Crystal; Symmetry; Case; Functional; Remark; Result
MoCl₅ on clean α-Al₂O₃(0001); -; coverage 0.73 per nm², reacted: split into MoCl4 (on Al and O) and Cl (on Al), 1 Mo-Cl bond opened; HSE06-D3//r2SCAN+rVV10; "not checked against measurements; other products may be lower"; energy of reactive adsorption from the gas phase, negative for exothermic adsorption -3.30 eV
adsorbate-free rutile-type SnO₂(110); -; reaction Sn* + 2 AlCl3(g) → [2 Al in Sn's place, with 2 Cl adsorbed]* + SnCl4(g) at a top Sn atom (originally bonded to 5 O), 1.29 nm² cell; r2SCAN+rVV10; "not checked against measurements; sensitive to the slab's thickness; the new atom lies far from the old one's site"; reaction energy for the conversion step -4.68 eV
amorphous phase of CaMgSi₂O₆; -; reaction Si-O + H2O → Si-OH + H-O of one molecule with one Si-O bond, lowest found in a search over such bonds; PBE0-D3(BJ) on r2SCAN+rVV10 geometries; "barely checked against measurements; a learned potential made the glass; probably about 0.2 eV too low, to judge by coupled cluster on molecules; the search is unsure in glasses with a metal"; energy of the transition state with respect to the separated reactants (free molecule and glass) -0.13 eV
Cu2O(100) with 5.6 bridging OH per nm² (a model of copper's native oxide); -; "tricarbonyl(trimethylenemethane)ruthenium adsorbed on a full inhibitor layer of aniline (bound by aniline + OH* → C6H6N* + H2O; 4.2 per nm²), less one molecule per cell,, 1.43 nm² cell"; transition-state theory on optB88-vdW//r2SCAN+rVV10; "not checked against measurements; with estimated vibrations"; "activation energy for molecular desorption from the Arrhenius equation at 250 °C 0.73 eV; log10 of the rate constant for non-dissociative desorption in s⁻¹ at 150 °C 8.9; log10 of the rate constant for non-dissociative desorption in s⁻¹ at 250 °C 10.6; log10 of the rate constant for non-dissociative desorption in s⁻¹ at 350 °C 11.7"
F⁻-induced Si–O bond scission in Si(CH₃)₂(OH)–OSi(OH)₃ (low-k SiCOH cluster model) in aqueous solution; -; 3 further explicit waters, etchant at 1 mol/L, direct path with no adduct; PBE0-D3(BJ)/SMD//B3LYP-D4; "this method missed its lab check; a lower path may exist"; "Gibbs free energy barrier at 25 °C (largest rise from the reactants or any preceding minimum) 113.2 kJ/mol; log10 of the pseudo-first-order Eyring rate constant per bond in s⁻¹ at 25 °C and 1 mol/L etchant -7.0"
the gas-phase dissociative ionization e⁻ + AsH(SiH3) → AsH + SiH3⁺ + 2 e⁻; -; -; CCSD(T)//ωB97X-D3(BJ); not checked against measurements; thermodynamic threshold (T = 0 K) 10.60 eV
amorphous indium gallium zinc oxide with an atomic ratio of In:Ga:Zn = 5:1:3; -; O atom (bonded to 4 In at 2.06 to 2.23 Å), defect-free, quenched sample 3; r2SCAN meta-GGA; "such values missed their lab check; a learned potential made the glass"; "oxygen-17 quadrupolar coupling C_Q 1.73 MHz; EFG asymmetry parameter η 0.44"
gas-phase dipolar dissociation e⁻ + Mn(OH) → Mn⁺ + OH⁻ + e⁻; -; -; ωB97M-V//ωB97X-D3(BJ); not checked against measurements; thermodynamic threshold (T = 0 K) 8.96 eV
reaction Al(acac)(CH3)2* → Al(acac)(CH3)* + CH3* on Mo(111); -; acac: acetylacetonate; rev-vdW-DF2; this method puts whole depositions too far uphill; reaction energy at infinite separation of the adsorbed species -0.73 eV
bare TiN(100); -; "reaction Hf(NMe2)4 → C8H23HfN4* + H* (by C-H scission, on the surface's metal atoms; Hf(NMe2)4 = tetrakis(dimethylamido)hafnium), 1.16 nm² cell, gas at 10 Pa"; transition-state theory on r2SCAN+rVV10; "this method missed its lab check on sticking probabilities; assumes that the H is carried off; crowded by its periodic images"; "lg(r_net / s⁻¹) per site, competing pathways excluded, T = 150 °C 2.5; lg(r_net / s⁻¹) per site, competing pathways excluded, T = 250 °C 3.9; lg(r_net / s⁻¹) per site, competing pathways excluded, T = 350 °C 4.0; lg(r_net / s⁻¹) per site, competing pathways excluded, T = 450 °C 4.0"
Rh(cyclo[CH2CHCHCHCHCH])(MeCp) adsorbed on Rh(111); -; -; rev-vdW-DF2; -; "shortest adsorbate-surface Rh-Rh bond length 2.43 angstrom; nearest-neighbour C_ads–Rh_surf distance 2.11 angstrom; longest C-C bond length in the adsorbate 1.53 angstrom; d_max(Rh-C) within the adsorbate 2.11 angstrom"
the bcc W(110) / 7 C atoms per nm² / fcc Cu(111) junction; -; listed from the bottom up, matched at 14:18 surface cells, strained by up to 1.3%, each crystal's close-packed rows turned from the last one's by 6°; PBEsol + Landauer transport; "the same calculation in r2SCAN missed its lab check on sharp joins of pure metals; an idealized interface; a lower structure may exist"; "ASR (area-specific resistance) 1.44 fΩ m²; 1 − T̄ for electrons incident from the lower W (T̄ = mean transmission probability) 53.8 %; ⟨R⟩ for electrons impinging from the top Cu lead 63.4 %; conductance per area from the Landauer formula 0.4080 ×10¹⁵ S/m²"
ZnInGaO4; R3m; Na on Zn's site, ordered model, charge -1, no free-carrier scattering, 1e20 defects/cm³, averaged over directions; HSE06 (partly with r2SCAN force constants) + T-matrix and Boltzmann transport; "the same calculation in r2SCAN missed its lab check on dopants that give free carriers; the defect's scattering is probably a little low; the change in the bonds probably reaches beyond the atoms calculated; the real, disordered material conducts heat much less well"; κL (300 K, defect IFC perturbation only) 22.7 W/(m·K)
Ge-centred dangling bond with Si₂Ge back-bonds near the SiO₂/Si₀.₇₅Ge₀.₂₅(001) interface with Si₀.₇₅Ge₀.₂₅ at its own relaxed lattice constant; -; 1.4 Å into the Si0.75Ge0.25 from interface 1; HSE06 hybrid DFT; "one site in one model; this method failed its lab check on Si and SiC"; "(0/-1) charge transition level above the VBM of amorphous SiO₂ 4.95 eV; EC − Et (0/-1, a-SiO₂) 2.52 eV"
the gas-phase dissociation Mo(O2CH)⁻ → Mo + O2CH⁻; -; -; ωB97M-V//ωB97X-D3(BJ); "not checked against measurements; a ground state's spin is unsure"; reaction energy for dissociation at 0 K 1.28 eV
Sr2Pd2Al; Fdd2; r2SCAN structure, axes c < a < b; DFT (PBEsol); -; "ρλ along the a axis at constant λ 33.4 ×10⁻¹⁶ Ω m²; product of bulk resistivity and electron mean free path for current along b, with constant mean free path 21.2 ×10⁻¹⁶ Ω m²; ρ₀λ product along c (constant mean free path approximation) 39.7 ×10⁻¹⁶ Ω m²; ρ×λ figure of merit (constant mean free path, from the isotropic average of the conductivity tensor) 29.3 ×10⁻¹⁶ Ω m²"